Relaxed structures from a DFT study of Si on C's site near the interface of nitrided SiO2 on the polar faces of 4H-SiC

They can include metastable forms and reference structures, such as a clean host or a free molecule. Learned potentials proposed many of the starting structures, and made any amorphous part.

A periodic cell (C82H3N13O62Si123, charge -2), relaxed in r2SCAN:
283
Lattice="11.0972 0 0 -0.4268 11.089 0 -0.4669 -0.38 26.8402" pbc="T T T"
Si 6.389 6.525 0.416
C 7.987 0.705 0.564
C 2.017 2.056 0.722
C 3.231 7.309 0.709
C 0.187 7.955 0.694
C 10.137 2.923 0.817
N 4.996 1.394 0.945
C 1.234 5.051 0.88
N 8.417 8.893 0.892
N 5.369 9.674 0.879
N 10.559 10.989 0.919
N 7.113 3.537 0.994
N 4.141 4.231 0.986
N 9.349 5.771 1.013
N 2.432 10.266 0.952
Si 9.732 1.141 1.333
Si 4.922 7.998 1.29
Si 1.955 8.564 1.318
Si 10.066 9.318 1.33
Si 7.1 10.039 1.268
Si 1.574 0.336 1.392
Si 6.688 1.873 1.385
Si 3.729 2.564 1.397
Si 0.764 3.331 1.438
Si 2.948 5.514 1.441
Si 8.258 7.147 1.415
Si 4.107 10.808 1.4
Si 8.793 4.113 1.451
Si 5.807 4.643 1.465
Si -0.114 6.244 1.494
C 9.678 1.134 3.231
C 4.984 7.791 3.203
C 1.987 8.502 3.23
C 10.132 9.247 3.237
C 7.126 10.032 3.196
C 1.579 0.386 3.276
C 6.704 1.844 3.274
C 3.702 2.586 3.291
C 0.746 3.333 3.306
C 8.832 4.085 3.316
C 5.851 4.803 3.324
C 2.888 5.566 3.305
C -0.104 6.29 3.343
C 7.999 7.063 3.286
C 4.131 10.744 3.284
Si 6.709 8.29 3.847
Si 6.273 0.132 3.899
Si 3.28 0.873 3.914
Si 0.298 1.6 3.898
Si 8.406 2.35 3.896
Si 5.42 3.08 3.922
Si 2.456 3.833 3.928
Si 10.551 4.568 3.932
Si 7.558 5.338 3.909
Si 4.594 6.066 3.899
Si 1.601 6.79 3.915
Si 9.701 7.544 3.907
Si 3.705 9.013 3.873
Si 0.721 9.751 3.889
Si 8.845 10.487 3.861
C 6.286 0.135 5.801
C 3.299 0.877 5.813
C 0.311 1.613 5.795
C 8.423 2.352 5.797
C 5.442 3.089 5.812
C 2.459 3.839 5.813
C 10.561 4.573 5.815
C 7.572 5.327 5.803
C 4.595 6.068 5.795
C 1.606 6.797 5.811
C 9.71 7.542 5.806
C 6.711 8.285 5.769
C 3.72 9.008 5.787
C 0.744 9.74 5.791
C 8.849 10.483 5.77
Si 1.59 0.374 6.411
Si 9.701 1.112 6.403
Si 6.719 1.858 6.425
Si 3.736 2.603 6.425
Si 0.746 3.34 6.415
Si 8.844 4.088 6.408
Si 5.866 4.828 6.419
Si 2.891 5.569 6.419
Si -0.113 6.309 6.415
Si 7.994 7.053 6.413
Si 5.011 7.788 6.414
Si 2.021 8.518 6.43
Si 10.131 9.262 6.418
Si 7.141 9.996 6.41
Si 4.15 10.73 6.423
C 1.59 0.368 8.296
C 9.698 1.108 8.289
C 6.715 1.863 8.32
C 3.739 2.607 8.307
C 0.744 3.34 8.303
C 8.837 4.091 8.29
C 5.858 4.824 8.316
C 2.888 5.566 8.306
C -0.122 6.31 8.3
C 7.991 7.048 8.317
C 5.003 7.781 8.316
C 2.014 8.514 8.334
C 10.128 9.263 8.319
C 7.137 9.995 8.313
C 4.148 10.729 8.325
Si -0.11 -0.103 8.945
Si 7.995 0.629 8.943
Si 5.006 1.369 8.947
Si 2.039 2.083 8.9
Si 10.103 2.842 8.879
Si 7.14 3.596 8.941
Si 1.173 5.097 8.901
Si 9.276 5.808 8.937
Si 6.282 6.55 8.945
Si 8.421 8.774 8.945
Si 4.154 4.331 8.954
Si 3.299 7.284 8.962
Si 0.301 8.025 8.96
Si 5.43 9.497 8.953
Si 2.436 10.237 8.963
C 10.094 2.84 10.734
C 7.995 0.633 10.842
C 5.002 1.369 10.844
C 2.048 2.074 10.763
C 7.144 3.601 10.839
C 1.17 5.108 10.767
C 9.278 5.803 10.844
C 6.283 6.549 10.847
C 8.42 8.781 10.844
C -0.103 -0.094 10.855
C 4.153 4.33 10.866
C 3.289 7.273 10.872
C 0.287 8.022 10.871
C 5.421 9.487 10.858
C 2.428 10.229 10.875
Si 0.738 3.337 11.172
Si 9.713 1.149 11.45
Si 6.71 1.875 11.447
Si 8.871 4.066 11.449
Si 7.999 7.05 11.445
Si 1.602 0.4 11.514
Si 3.709 2.598 11.47
Si 5.873 4.824 11.482
Si 2.85 5.546 11.496
Si -0.114 6.281 11.498
Si 4.992 7.755 11.498
Si 1.992 8.498 11.493
Si 10.125 9.281 11.486
Si 7.128 10.002 11.461
Si 4.143 10.73 11.469
C 0.744 3.328 12.9
C 6.691 1.885 13.321
C 8.005 7.061 13.315
C 9.731 1.175 13.351
C 3.695 2.615 13.38
C 8.91 4.054 13.376
C 5.911 4.833 13.403
C 2.832 5.507 13.434
C 4.977 7.723 13.425
C 1.976 8.491 13.386
C 10.122 9.317 13.403
C 7.123 10.01 13.354
C 4.148 10.711 13.362
C 1.6 0.42 13.502
C -0.12 6.254 13.456
Si 6.264 0.158 13.947
Si 0.365 1.833 13.925
Si 8.414 2.361 13.932
Si 2.228 3.74 13.912
Si -0.365 4.385 13.919
Si 7.667 5.334 13.93
Si 3.695 8.986 13.934
Si 3.34 0.889 13.994
Si 5.427 3.128 13.989
Si 9.686 7.586 13.957
Si 6.706 8.265 13.98
Si 8.816 10.559 13.961
Si 4.557 5.965 14.055
Si 1.576 6.735 14.077
Si 0.726 9.754 14.079
C 0.75 3.302 15.221
H 6.718 8.258 15.463
O 3.637 0.965 15.629
O 8.389 2.197 15.58
O 7.946 5.458 15.554
O 3.503 8.94 15.564
O 8.556 10.741 15.604
N 6.307 0.403 15.697
O 4.549 5.683 15.704
N 9.518 7.78 15.679
N 5.383 3.1 15.758
N 0.752 9.435 15.837
N 1.64 6.798 15.864
Si 7.924 0.76 16.201
Si 5.058 1.455 16.278
H 0.737 3.278 16.311
Si 2.147 8.437 16.296
Si 8.981 6.332 16.437
Si 5.004 4.491 16.725
O 10.348 5.453 16.727
Si -0.607 8.776 16.703
Si 0.619 6.256 17.165
O 6.099 5.182 17.72
O 8.197 6.798 17.747
O 0.048 7.685 17.732
O 7.908 0.881 17.786
O 3.91 3.915 17.826
O 2.615 8.42 17.827
O 9.768 9.679 17.841
O 4.89 1.485 17.894
Si 6.85 6.366 18.514
O 1.192 5.653 18.584
Si 3.985 2.561 18.723
O 5.932 7.691 18.707
O 0.255 0.656 18.84
O 2.495 1.983 18.954
Si 9.996 10.464 19.227
Si 7.609 0.391 19.285
O 6.003 10.357 19.332
Si 2.462 8.853 19.359
O 2.051 10.418 19.364
Si 1.703 0.738 19.568
O 8.98 -0.267 19.787
Si 5.522 8.854 19.763
O 7.408 5.818 19.921
O 10.122 6.181 19.982
Si 0.663 6.375 19.98
O 3.932 8.79 20.024
O 1.42 7.832 20.082
O 7.412 1.735 20.157
O 4.652 2.737 20.172
O -0.391 9.812 20.572
Si 8.801 5.54 20.697
O 8.86 3.917 20.892
O 1.408 0.866 21.169
O 6.234 8.479 21.158
Si 7.872 2.717 21.374
O 1.097 5.657 21.364
Si 5.073 2.513 21.71
Si 0.194 10.683 21.839
O 6.466 3.325 21.938
O 5.426 0.988 22.144
O 8.684 6.264 22.121
O 7.572 10.493 22.15
O 8.642 1.876 22.525
Si 6.638 9.237 22.515
O 3.809 2.923 22.611
O 10.507 0.07 22.77
O 1.246 9.912 22.797
Si 8.955 0.363 23.026
Si 1.189 5.74 22.975
O 6.347 5.846 23.218
O 5.346 9.78 23.307
O 1.697 4.282 23.427
Si 7.755 6.649 23.366
O 2.251 6.856 23.438
O 7.462 8.227 23.427
Si 5.285 0.204 23.564
O -0.176 6.1 23.736
O 3.725 0.176 23.892
Si 3.066 3.58 23.882
Si 2.021 10.333 24.173
O 4.139 4.674 24.38
Si 5.252 5.833 24.406
O 4.54 7.291 24.456
O 8.602 0.012 24.578
O 8.546 6.4 24.734
Si 2.96 7.473 24.75
O 6.138 0.878 24.778
O 2.527 9.004 24.909
O 2.6 2.534 25.02
O 1.5 0.12 25.127
Si 10.056 6.014 25.111
O -0.08 2.115 25.206
O 8.264 2.358 25.36
O 9.992 4.431 25.459
Si 7.591 0.864 25.551
Si 1.403 1.641 25.697
O 6.125 5.646 25.72
Si 9.73 2.886 25.853
O 2.609 6.663 26.11
O -0.375 7.143 26.108
H 0.8 4.684 26.629

A periodic cell (C82H3N13O62Si123, charge -2), relaxed in r2SCAN:
283
Lattice="11.0972 0 0 -0.4268 11.089 0 -0.4669 -0.38 26.8402" pbc="T T T"
C 3.964 6.691 0.14
Si 6.127 6.55 0.445
C 8.008 0.669 0.564
C 2.025 2.072 0.739
C 0.306 7.969 0.71
C 10.167 2.939 0.823
C 1.328 5.066 0.848
N 8.456 8.819 0.9
N 5.362 9.651 0.874
N 10.561 10.994 0.931
N 5.036 1.348 0.977
N 7.174 3.507 1.007
N 4.25 4.046 1.018
N 9.406 5.804 1.021
N 2.433 10.425 0.966
Si 7.096 9.955 1.25
Si 9.741 1.135 1.328
Si 3.147 5.405 1.277
Si 4.633 8.028 1.323
Si 10.106 9.3 1.321
Si 1.555 0.383 1.407
Si 6.714 1.849 1.386
Si 3.765 2.478 1.431
Si 0.806 3.365 1.432
Si 8.823 4.147 1.445
Si 8.139 7.054 1.359
Si 2.188 8.702 1.379
Si 4.133 10.783 1.404
Si 5.858 4.61 1.466
Si -0.028 6.262 1.474
C 9.684 1.137 3.238
C 2.923 5.565 3.235
C 10.13 9.249 3.241
C 7.123 10.016 3.195
C 1.566 0.394 3.302
C 6.718 1.837 3.285
C 3.709 2.556 3.325
C 0.76 3.346 3.306
C 8.853 4.091 3.32
C 5.868 4.793 3.343
C -0.08 6.3 3.334
C 7.995 7.054 3.279
C 4.941 7.811 3.288
C 1.974 8.543 3.304
C 4.13 10.739 3.31
Si 6.68 8.281 3.832
Si 8.829 10.48 3.847
Si 6.271 0.123 3.899
Si 3.278 0.859 3.945
Si 0.3 1.62 3.904
Si 8.412 2.357 3.901
Si 5.429 3.072 3.929
Si 2.475 3.847 3.901
Si 10.568 4.578 3.923
Si 7.564 5.331 3.907
Si 4.594 6.071 3.888
Si 1.633 6.803 3.885
Si 9.699 7.54 3.899
Si 3.693 9.019 3.928
Si 0.711 9.745 3.908
C 6.276 0.133 5.814
C 3.284 0.872 5.841
C 0.298 1.619 5.805
C 8.414 2.355 5.805
C 5.435 3.083 5.824
C 2.454 3.844 5.808
C 10.557 4.577 5.815
C 7.565 5.326 5.811
C 4.587 6.06 5.805
C 1.607 6.795 5.806
C 9.699 7.54 5.805
C 6.699 8.279 5.778
C 3.702 9.022 5.84
C 0.718 9.75 5.817
C 8.833 10.483 5.771
Si 1.575 0.376 6.422
Si 9.689 1.113 6.4
Si 6.71 1.855 6.428
Si 3.726 2.604 6.423
Si 0.743 3.346 6.41
Si 8.838 4.091 6.405
Si 5.857 4.825 6.418
Si 2.887 5.57 6.415
Si -0.113 6.312 6.404
Si 7.983 7.052 6.409
Si 4.996 7.786 6.413
Si 2.005 8.521 6.436
Si 10.114 9.261 6.418
Si 7.128 9.99 6.408
Si 4.139 10.732 6.444
C 1.581 0.372 8.31
C 9.69 1.107 8.292
C 6.71 1.864 8.329
C 3.733 2.609 8.313
C 0.739 3.343 8.307
C 8.832 4.092 8.292
C 5.853 4.824 8.324
C 2.881 5.567 8.31
C -0.128 6.313 8.298
C 7.984 7.047 8.322
C 4.996 7.779 8.327
C 2.002 8.514 8.348
C 10.116 9.263 8.326
C 7.128 9.994 8.319
C 4.142 10.734 8.347
Si -0.119 -0.103 8.945
Si 7.987 0.629 8.942
Si 2.035 2.086 8.901
Si 10.096 2.842 8.873
Si 7.135 3.597 8.939
Si 1.167 5.101 8.895
Si 9.271 5.809 8.931
Si 6.275 6.55 8.946
Si 8.412 8.772 8.946
Si 4.999 1.373 8.952
Si 4.148 4.333 8.952
Si 3.291 7.284 8.961
Si 0.291 8.025 8.959
Si 5.422 9.496 8.955
Si 2.429 10.239 8.966
C 10.087 2.84 10.732
C 7.989 0.636 10.849
C 2.044 2.075 10.769
C 7.14 3.601 10.845
C 1.165 5.111 10.766
C 9.272 5.805 10.846
C -0.111 -0.093 10.859
C 4.993 1.373 10.855
C 4.148 4.334 10.87
C 6.276 6.549 10.853
C 3.28 7.276 10.879
C 0.278 8.022 10.878
C 8.414 8.781 10.85
C 5.415 9.487 10.865
C 2.422 10.234 10.885
Si 0.732 3.34 11.164
Si 9.709 1.148 11.448
Si 6.702 1.878 11.45
Si 8.866 4.069 11.445
Si 7.99 7.05 11.444
Si 1.588 0.4 11.51
Si 3.705 2.607 11.471
Si 5.866 4.827 11.483
Si 2.846 5.546 11.494
Si -0.122 6.281 11.494
Si 4.987 7.755 11.501
Si 1.984 8.5 11.496
Si 10.117 9.284 11.486
Si 7.121 10.001 11.465
Si 4.141 10.73 11.471
C 0.732 3.334 12.893
C 6.686 1.888 13.324
C 7.997 7.061 13.316
C 9.725 1.176 13.355
C 3.688 2.617 13.386
C 8.9 4.056 13.375
C 5.902 4.836 13.405
C 2.823 5.508 13.437
C 4.968 7.726 13.432
C 1.967 8.492 13.387
C 10.112 9.317 13.404
C 7.113 10.011 13.358
C 4.137 10.716 13.366
C 1.59 0.422 13.511
C -0.13 6.257 13.456
Si 0.358 1.845 13.916
Si 8.406 2.364 13.941
Si 2.213 3.742 13.903
Si -0.376 4.389 13.916
Si 7.658 5.335 13.935
Si 3.684 8.988 13.942
Si 6.257 0.161 13.951
Si 3.332 0.892 14.012
Si 5.423 3.131 13.996
Si 9.675 7.587 13.966
Si 6.698 8.266 13.984
Si 8.805 10.558 13.961
Si 4.548 5.966 14.061
Si 1.567 6.739 14.083
Si 0.717 9.749 14.083
C 0.736 3.309 15.214
H 6.712 8.259 15.467
O 3.635 0.97 15.639
O 8.385 2.197 15.585
O 7.932 5.46 15.556
O 3.486 8.947 15.569
O 8.555 10.745 15.602
N 6.302 0.406 15.697
O 4.536 5.677 15.705
N 9.498 7.784 15.68
N 5.381 3.104 15.761
N 0.735 9.435 15.837
N 1.63 6.8 15.862
Si 7.919 0.758 16.209
Si 5.059 1.46 16.288
H 0.723 3.284 16.304
Si 2.132 8.439 16.306
Si 8.964 6.336 16.443
Si 5.001 4.494 16.737
O 10.335 5.455 16.708
Si -0.625 8.778 16.708
Si 0.604 6.254 17.163
O 6.093 5.194 17.724
O 0.035 7.683 17.724
O 7.894 0.877 17.788
O 3.906 3.914 17.827
O 8.184 6.803 17.75
O 2.6 8.413 17.833
O 9.743 9.672 17.841
O 4.899 1.491 17.899
Si 6.84 6.377 18.532
O 1.175 5.643 18.571
Si 3.978 2.558 18.728
O 5.923 7.702 18.713
O 0.246 0.649 18.802
O 2.487 1.971 18.911
Si 9.985 10.469 19.223
Si 7.596 0.398 19.296
O 5.991 10.363 19.34
Si 2.444 8.844 19.37
O 2.033 10.41 19.357
Si 1.689 0.737 19.543
O 8.973 -0.256 19.784
Si 5.509 8.86 19.778
O 7.399 5.83 19.934
O 10.103 6.188 19.962
Si 0.645 6.354 19.978
O 3.917 8.791 20.025
O 7.407 1.753 20.146
O 1.406 7.811 20.08
O 4.625 2.727 20.179
O -0.394 9.828 20.563
Si 8.795 5.554 20.712
O 8.854 3.929 20.892
O 1.385 0.897 21.134
O 6.218 8.484 21.169
O 1.063 5.596 21.339
Si 7.859 2.734 21.372
Si 5.067 2.526 21.719
Si 0.186 10.715 21.827
O 6.454 3.354 21.914
O 5.454 1.007 22.15
O 8.699 6.285 22.13
O 7.568 10.492 22.14
O 8.615 1.883 22.522
Si 6.631 9.239 22.528
O 3.807 2.926 22.62
O 10.496 0.102 22.749
O 1.252 9.964 22.773
Si 1.217 5.764 22.945
Si 8.942 0.371 23.017
O 6.396 5.83 23.267
O 2.244 6.957 23.261
O 5.346 9.799 23.317
Si 7.782 6.659 23.398
O 7.462 8.236 23.434
O 1.777 4.348 23.455
Si 5.295 0.225 23.572
O -0.13 6.108 23.742
O 3.731 0.223 23.877
Si 3.119 3.602 23.918
Si 2.035 10.365 24.153
O 4.246 4.624 24.423
O 4.513 7.269 24.378
Si 5.293 5.849 24.465
O 8.603 0.012 24.568
Si 2.933 7.478 24.637
O 8.618 6.458 24.742
O 6.149 0.892 24.79
O 2.556 9.025 24.838
O 2.618 2.553 25.039
O 1.515 0.138 25.121
Si 10.114 6.04 25.126
O -0.053 2.134 25.22
O 8.291 2.354 25.368
O 10.006 4.449 25.46
Si 7.606 0.864 25.556
Si 1.428 1.652 25.709
O 6.203 5.802 25.764
Si 9.751 2.902 25.854
O 2.452 6.675 25.956
O -0.322 7.164 26.128
H 0.825 4.679 26.597

A periodic cell (C82H3N13O62Si123, charge -1, net moment 1 μB), relaxed in r2SCAN:
283
Lattice="11.0972 0 0 -0.4268 11.089 0 -0.4669 -0.38 26.8402" pbc="T T T"
Si 6.45 6.547 0.446
C 7.985 0.718 0.564
C 2.026 2.056 0.724
C 3.248 7.31 0.706
C 0.207 7.957 0.677
C 10.147 2.91 0.816
C 1.238 5.055 0.881
N 8.404 8.93 0.876
N 5.37 9.681 0.884
N 10.564 10.984 0.921
N 4.994 1.4 0.952
N 7.116 3.538 1.003
N 4.153 4.241 0.988
N 9.356 5.728 1.005
N 2.44 10.273 0.957
Si 9.742 1.129 1.325
Si 4.941 7.997 1.283
Si 1.968 8.566 1.31
Si 10.057 9.298 1.325
Si 7.1 10.054 1.263
Si 1.571 0.336 1.382
Si 6.688 1.877 1.383
Si 3.733 2.578 1.39
Si 0.771 3.334 1.436
Si 8.801 4.099 1.447
Si 2.951 5.517 1.437
Si 8.345 7.169 1.44
Si 4.113 10.811 1.395
Si 5.818 4.656 1.463
Si -0.129 6.255 1.488
C 9.68 1.134 3.231
C 4.986 7.793 3.205
C 1.987 8.503 3.226
C 10.134 9.26 3.24
C 7.123 10.034 3.2
C 1.58 0.387 3.273
C 6.705 1.844 3.276
C 3.705 2.589 3.29
C 0.748 3.334 3.307
C 8.834 4.081 3.316
C 5.851 4.803 3.327
C 2.89 5.567 3.306
C -0.099 6.286 3.34
C 7.984 7.056 3.305
C 4.13 10.746 3.282
Si 6.705 8.291 3.849
Si 6.272 0.133 3.9
Si 3.279 0.875 3.918
Si 0.297 1.605 3.895
Si 8.406 2.35 3.901
Si 5.423 3.078 3.924
Si 2.453 3.835 3.924
Si 10.552 4.567 3.929
Si 7.557 5.335 3.913
Si 4.593 6.069 3.896
Si 1.599 6.791 3.914
Si 9.698 7.544 3.878
Si 3.701 9.014 3.871
Si 0.72 9.749 3.886
Si 8.839 10.488 3.858
C 6.276 0.136 5.804
C 3.289 0.877 5.813
C 0.301 1.61 5.793
C 8.414 2.35 5.8
C 5.433 3.089 5.813
C 2.45 3.839 5.812
C 10.553 4.571 5.814
C 7.563 5.323 5.806
C 4.588 6.067 5.795
C 1.597 6.797 5.811
C 9.7 7.54 5.796
C 6.7 8.286 5.774
C 3.711 9.008 5.786
C 0.735 9.739 5.79
C 8.838 10.481 5.771
Si 1.581 0.372 6.408
Si 9.691 1.11 6.4
Si 6.71 1.858 6.426
Si 3.728 2.603 6.423
Si 0.738 3.339 6.414
Si 8.836 4.086 6.408
Si 5.859 4.827 6.419
Si 2.884 5.569 6.416
Si -0.123 6.31 6.409
Si 7.989 7.053 6.407
Si 5.002 7.788 6.413
Si 2.012 8.517 6.429
Si 10.121 9.255 6.41
Si 7.131 9.996 6.411
Si 4.141 10.73 6.422
C 1.586 0.368 8.294
C 9.693 1.107 8.286
C 6.71 1.863 8.321
C 3.735 2.606 8.306
C 0.739 3.339 8.302
C 8.832 4.091 8.289
C 5.853 4.824 8.316
C 2.884 5.566 8.303
C -0.127 6.311 8.296
C 7.986 7.047 8.314
C 4.997 7.78 8.315
C 2.01 8.514 8.334
C 10.123 9.263 8.315
C 7.131 9.996 8.313
C 4.142 10.729 8.324
Si -0.114 -0.104 8.94
Si 7.991 0.63 8.94
Si 5.001 1.369 8.945
Si 2.036 2.082 8.895
Si 10.096 2.841 8.873
Si 7.136 3.596 8.939
Si 1.168 5.098 8.893
Si 9.272 5.808 8.932
Si 6.278 6.55 8.943
Si 8.417 8.773 8.941
Si 5.425 9.497 8.95
Si 4.15 4.331 8.95
Si 3.294 7.283 8.958
Si 0.295 8.024 8.954
Si 2.433 10.238 8.96
C 10.09 2.839 10.728
C 7.993 0.635 10.843
C 4.997 1.369 10.844
C 2.047 2.072 10.761
C 7.142 3.6 10.839
C 1.169 5.109 10.76
C 9.275 5.804 10.842
C 6.28 6.548 10.846
C 8.419 8.781 10.842
C -0.106 -0.094 10.851
C 4.152 4.332 10.864
C 3.285 7.274 10.871
C 0.284 8.021 10.87
C 5.419 9.486 10.856
C 2.427 10.233 10.876
Si 0.735 3.338 11.161
Si 9.713 1.147 11.446
Si 6.705 1.876 11.447
Si 8.869 4.068 11.444
Si 7.994 7.05 11.442
Si 1.592 0.398 11.507
Si 3.708 2.604 11.467
Si 5.869 4.825 11.482
Si 2.849 5.544 11.492
Si -0.117 6.279 11.492
Si 4.991 7.754 11.497
Si 1.989 8.499 11.492
Si 10.122 9.283 11.483
Si 7.125 10.001 11.461
Si 4.144 10.728 11.466
C 0.737 3.332 12.888
C 9.729 1.174 13.35
C 6.689 1.886 13.319
C 8.002 7.06 13.312
C 3.692 2.614 13.379
C 8.905 4.054 13.37
C 5.907 4.835 13.402
C 2.828 5.506 13.432
C 4.973 7.725 13.424
C 1.973 8.49 13.38
C 10.117 9.316 13.398
C 7.117 10.01 13.352
C 4.142 10.714 13.359
C 1.595 0.42 13.502
C -0.124 6.256 13.452
Si 6.261 0.16 13.949
Si 0.362 1.842 13.911
Si 8.41 2.362 13.938
Si 2.217 3.74 13.899
Si -0.37 4.387 13.912
Si 7.665 5.334 13.933
Si 3.69 8.987 13.936
Si 3.336 0.89 14.007
Si 5.427 3.129 13.993
Si 9.681 7.586 13.964
Si 6.703 8.265 13.981
Si 8.809 10.557 13.958
Si 4.553 5.965 14.058
Si 1.572 6.738 14.082
Si 0.723 9.748 14.078
C 0.741 3.306 15.209
H 6.715 8.258 15.463
O 3.637 0.967 15.633
O 8.389 2.194 15.581
O 7.948 5.459 15.552
O 3.496 8.947 15.562
O 8.558 10.742 15.598
N 6.306 0.405 15.695
O 4.54 5.676 15.701
N 9.51 7.784 15.679
N 5.381 3.101 15.757
N 0.745 9.435 15.831
N 1.64 6.801 15.861
Si 7.924 0.756 16.207
Si 5.059 1.458 16.287
H 0.727 3.281 16.299
Si 2.143 8.442 16.301
Si 8.981 6.333 16.441
Si 5.004 4.492 16.732
O 10.352 5.454 16.711
Si -0.613 8.78 16.706
Si 0.619 6.257 17.167
O 6.104 5.187 17.714
O 0.045 7.685 17.725
O 7.906 0.875 17.787
O 3.911 3.915 17.828
O 8.201 6.796 17.75
O 2.611 8.423 17.827
O 9.768 9.685 17.84
O 4.895 1.49 17.899
Si 6.854 6.365 18.522
O 1.194 5.653 18.58
Si 3.988 2.563 18.734
O 5.938 7.691 18.712
O 0.26 0.656 18.841
O 2.5 1.982 18.957
Si 10 10.466 19.232
Si 7.61 0.388 19.292
O 6.005 10.355 19.336
Si 2.463 8.853 19.363
O 2.055 10.418 19.365
Si 1.707 0.738 19.573
O 8.983 -0.268 19.788
Si 5.525 8.852 19.769
O 7.415 5.81 19.922
O 10.131 6.178 19.986
Si 0.67 6.369 19.983
O 3.934 8.785 20.023
O 1.421 7.829 20.079
O 7.417 1.736 20.157
O 4.656 2.744 20.178
O -0.387 9.812 20.573
Si 8.809 5.536 20.701
O 8.874 3.913 20.891
O 1.412 0.864 21.174
O 6.233 8.477 21.165
Si 7.883 2.717 21.374
O 1.117 5.649 21.362
Si 5.086 2.522 21.715
Si 0.198 10.68 21.843
O 6.481 3.329 21.938
O 5.433 0.994 22.146
O 8.685 6.26 22.124
O 7.578 10.488 22.153
O 8.65 1.873 22.525
Si 6.641 9.235 22.521
O 3.831 2.941 22.625
O 10.513 0.065 22.777
O 1.251 9.907 22.8
Si 8.961 0.36 23.026
Si 1.206 5.739 22.973
O 6.356 5.837 23.239
O 5.353 9.785 23.315
O 1.716 4.288 23.442
Si 7.762 6.647 23.372
O 2.265 6.859 23.437
O 7.462 8.224 23.433
Si 5.288 0.208 23.563
O -0.164 6.099 23.724
O 3.728 0.177 23.892
Si 3.086 3.588 23.897
Si 2.027 10.331 24.172
O 4.155 4.675 24.419
Si 5.264 5.839 24.428
O 4.551 7.297 24.469
O 8.604 0.02 24.581
O 8.562 6.402 24.737
Si 2.969 7.476 24.749
O 6.135 0.887 24.783
O 2.532 9.005 24.918
O 2.616 2.533 25.03
O 1.509 0.117 25.133
Si 10.073 6.015 25.099
O -0.068 2.118 25.213
O 8.268 2.369 25.363
Si 7.591 0.875 25.545
O 10.01 4.433 25.457
Si 1.416 1.64 25.692
O 6.14 5.678 25.745
Si 9.738 2.889 25.847
O 2.614 6.664 26.111
O -0.354 7.143 26.098
H 0.805 4.686 26.63
